Computed values

At the DFT-r2SCAN level, SiS2 [P21/c] (remark: doubtful: it includes the strain energy of another functional's geometry) shows an E − E(Ibam) of 0.690 meV per atom.